Formula; System; Theory; Remark; Result
(101) surface of α-cristobalite SiO2 with a single-silanol density of 4.9 nm⁻²; "Hf atom (in C9H17HfN2O3; bonded to 2 N and 5 C, and to O of the surface) of the adsorbed product of the step O-Hf(C5H5)(NMe2)2* + O3 → O-Hf(C5H5)(NMe2)(NMeCH2-OOOH)* (earlier: HfCp(NMe2)3 binds at O-H and loses NMe2 as HNMe2), at a coverage of 0.61/nm²"; r²SCAN ΔSCF on r²SCAN+rVV10 geometries; "its lab check passed, but had no case like this; its calibration, in a metal, may not carry over; the product may have lower forms; less sure for a transition metal in a compound"; Hf 4f7/2 binding energy (referenced to the vacuum level of the adsorbate-free surface, calibrated to one measured line) 21.63 eV
bare GaN(10-10); "Hf atom (in C6H18HfN3; bonded to 3 N, and to 2 N of the surface) of the adsorbed product of the step Hf(NMe2)4 → Hf(NMe2)3* + NMe2*, coverage 1.01 per nm²"; PBEsol ΔSCF on r²SCAN+rVV10 geometries; "its lab check passed, but had no case like this; its calibration, in a metal, may not carry over; the product may have lower forms; less sure for a transition metal in a compound"; Hf 4f7/2 binding energy (referenced to the vacuum level of the adsorbate-free surface, calibrated to one measured line) 20.97 eV
bare β-Si3N4(0001); Hf atom (bonded to 4 Cl, and to 3 N of the surface) of intact adsorbed HfCl4, coverage 0.67 per nm²; r²SCAN ΔSCF on r²SCAN+rVV10 geometries; "its lab check passed, but had no case like this; the surface is metastable, as it has a lower form; partly dissociated, with a bond stretched by over 18%; its calibration, in a metal, may not carry over; less sure, as electrons probably drifted into a level that the hole pulls down; less sure for a transition metal in a compound"; Hf 4f7/2 binding energy (referenced to the vacuum level of the adsorbate-free surface, calibrated to one measured line) 22.54 eV
clean (-111) face of HfO2 in the monoclinic phase; "surface Hf atom (bonded to 6 O, and to Cl of the adsorbate; 0.9 Å below the adsorbate-free surface's top heavy atom) beside the adsorbed product of the step SiMe3Cl → SiMe3* + Cl*, at a coverage of 0.76/nm²"; r²SCAN ΔSCF on r²SCAN+rVV10 geometries; "its lab check passed, but had no case like this; its calibration, in a metal, may not carry over; the product may have lower forms; less sure for a transition metal in a compound"; Hf 4f7/2 binding energy (referenced to the vacuum level of the adsorbate-free surface, calibrated to one measured line) 21.74 eV
clean (0001) surface of ruthenium; Hf atom (bonded to 4 I, and to 3 Ru of the surface) of intact adsorbed HfI4, at a coverage of 0.99/nm²; r²SCAN ΔSCF on r²SCAN+rVV10 geometries; "its lab check passed, but had no case like this; partly dissociated, with a bond stretched by over 18%; its calibration, in a metal, may not carry over; less sure for a transition metal in a compound"; E_B(Hf 4f7/2) (E_F = 0, calibrated to one experimental line) 15.11 eV
clean (0001)-oriented α-Al2O3 surface; "Hf atom (in Cl3Hf; bonded to 3 Cl, and to 3 O of the surface) of the adsorbed product of the step HfCl4 → HfCl3* + Cl*, at a coverage of 0.73/nm²"; HSE06 ΔSCF on r²SCAN+rVV10 geometries; "its lab check passed, but had no case like this; its calibration, in a metal, may not carry over; the product may have lower forms; less sure for a transition metal in a compound"; Hf 4f7/2 binding energy (referenced to the vacuum level of the adsorbate-free surface, calibrated to one measured line) 22.42 eV
clean (111) surface of iridium; Hf atom (bonded to 4 Cl, and to 2 Ir of the surface) of intact adsorbed HfCl4, at a coverage of 0.98/nm²; PBEsol ΔSCF on r²SCAN+rVV10 geometries; "its lab check passed, but had no case like this; its calibration, in a metal, may not carry over; less sure for a transition metal in a compound"; E_B(Hf 4f7/2) (E_F = 0, calibrated to one experimental line) 15.45 eV
bare CoSi2(111), ending in a Si-Co-Si trilayer; "Hf atom (in Cl3Hf; bonded to 3 Cl, and to 4 Si and 3 Co of the surface) of reacted HfCl4 (split into Cl3Hf (on Co and Si) and Cl (on Co and Si)), coverage 0.91 per nm²"; r²SCAN ΔSCF on r²SCAN+rVV10 geometries; "its lab check passed, but had no case like this; its calibration, in a metal, may not carry over; other products may be lower; less sure for a transition metal in a compound"; E_B(Hf 4f7/2) (E_F = 0, calibrated to one experimental line) 15.64 eV
pristine TiN (100) facet; "Hf atom (in Cl2Hf; bonded to 2 Cl, and to N of the surface) of the adsorbed product of the step HfCl3* → HfCl2* + Cl* (earlier: HfCl4 dissociates at its bond to Cl), at a coverage of 0.86/nm²"; r²SCAN ΔSCF on r²SCAN+rVV10 geometries; "its lab check passed, but had no case like this; its calibration, in a metal, may not carry over; the product may have lower forms; less sure for a transition metal in a compound"; E_B(Hf 4f7/2) (E_F = 0, calibrated to one experimental line) 15.14 eV
hydrogen-passivated Si(100)-2×1 surface with a single H on every dimer atom; "Hf atom (in C12H30HfN3; bonded to 3 N, and to Si of the surface) of the adsorbed product of the step Si-H* + Hf(NEt2)4 → Si-Hf(NEt2)3* + HNEt2, at a coverage of 0.85/nm²"; HSE06 ΔSCF on r²SCAN+rVV10 geometries; "its lab check passed, but had no case like this; its calibration, in a metal, may not carry over; the product may have lower forms; less sure for a transition metal in a compound"; Hf 4f7/2 binding energy (referenced to the vacuum level of the adsorbate-free surface, calibrated to one measured line) 20.04 eV
clean (110) surface of tungsten; Hf atom (bonded to 4 Cl, and to 4 W of the surface) of intact adsorbed HfCl4, at a coverage of 0.88/nm²; RPBE ΔSCF on r²SCAN+rVV10 geometries; "its lab check passed, but had no case like this; its calibration, in a metal, may not carry over; less sure for a transition metal in a compound"; E_B(Hf 4f7/2) (E_F = 0, calibrated to one experimental line) 15.10 eV
Ge(100)-(2×1), with one H on each dimer atom; "Hf atom (in C6H18HfN3; bonded to 3 N, and to Ge of the surface) of the adsorbed product of the step Ge-H* + Hf(NMe2)4 → Ge-Hf(NMe2)3* + HNMe2, coverage 0.78 per nm²"; PBEsol ΔSCF on r²SCAN+rVV10 geometries; "its lab check passed, but had no case like this; its calibration, in a metal, may not carry over; the product may have lower forms; less sure, as electrons probably drifted into a level that the hole pulls down; less sure for a transition metal in a compound"; Hf 4f7/2 binding energy (referenced to the vacuum level of the adsorbate-free surface, calibrated to one measured line) 19.77 eV